Simulation summary

When orthorhombic Sc₄GaO (Cmcm, orthorhombic) is calculated with r²SCAN, the density ρ is 4.16 g cm⁻³, the E_hull (compound itself excluded from the hull) is 99 meV/atom, the cohesive energy is 4.90 eV/atom and the Fermi-level density of states is 0.64 per eV per atom.
When Fe4AlGe (F-43m) is calculated with r²SCAN, the density ρ is 6.72 g cm⁻³, the E_hull (compound itself excluded from the hull) is 256 meV/atom, the cohesive energy is 4.25 eV/atom and the Fermi-level density of states is 0.57 per eV per atom.
When tetragonal TlAlTe₂ (I4/mcm, tetragonal) is calculated with r²SCAN+rVV10, the density ρ is 6.52 g cm⁻³, the E_hull (compound itself excluded from the hull) is -93 meV/atom and the cohesive energy is 3.33 eV/atom.
We ran r²SCAN on orthorhombic Zr₃GeN (Cmcm, orthorhombic) and found that its density ρ is 7.09 g cm⁻³, its E_hull (compound itself excluded from the hull) is -38 meV/atom, its cohesive energy is 6.45 eV/atom and its Fermi-level density of states is 0.44 per eV per atom.
We ran r²SCAN+U+rVV10 on monoclinic Ba₂CuO₂I (P2₁/m, monoclinic) and found that its density ρ is 4.94 g cm⁻³ and its E_hull (compound itself excluded from the hull) is -5 meV/atom.
When monoclinic In₅Bi₂Te (Cm, monoclinic) is calculated with r²SCAN+rVV10, the density ρ is 8.02 g cm⁻³, the E_hull (compound itself excluded from the hull) is 45 meV/atom, the cohesive energy is 2.69 eV/atom and the Fermi-level density of states is 0.43 per eV per atom.
When SrTeO4 (P21/c) is calculated with r²SCAN+rVV10, the density ρ is 5.14 g cm⁻³, the E_hull (compound itself excluded from the hull) is -91 meV/atom and the cohesive energy is 4.66 eV/atom.
We ran r²SCAN on rhombohedral Y₂SnTe (R3̄m, rhombohedral) and found that its density ρ is 5.81 g cm⁻³, its E_hull (compound itself excluded from the hull) is 10 meV/atom, its cohesive energy is 4.71 eV/atom and its Fermi-level density of states is 0.15 per eV per atom.
We ran r²SCAN+rVV10 on trigonal Bi₄InSe₇ (P3̄m1, trigonal) and found that its density ρ is 7.32 g cm⁻³, its E_hull (compound itself excluded from the hull) is 39 meV/atom, its cohesive energy is 3.07 eV/atom and its Fermi-level density of states is 0.63 per eV per atom.
When tetragonal Sc₂Ni₆C (P4/mmm, tetragonal) is calculated with r²SCAN, the density ρ is 7.13 g cm⁻³, the E_hull (compound itself excluded from the hull) is 38 meV/atom, the cohesive energy is 5.15 eV/atom and the Fermi-level density of states is 0.63 per eV per atom.
We ran r²SCAN+rVV10 on orthorhombic SrLa₃Te₄ (Cmmm, orthorhombic) and found that its density ρ is 6.12 g cm⁻³, its E_hull (compound itself excluded from the hull) is 26 meV/atom, its cohesive energy is 4.92 eV/atom and its Fermi-level density of states is 0.56 per eV per atom.
When 2H-SnS₂ is calculated with r²SCAN+rVV10, the density ρ is 4.39 g cm⁻³, the E_hull (compound itself excluded from the hull) is -86 meV/atom and the cohesive energy is 3.73 eV/atom. Measurements on it find a density of 4.3 g/cm³ and a cohesive energy of 3.49 eV per atom (heats of formation).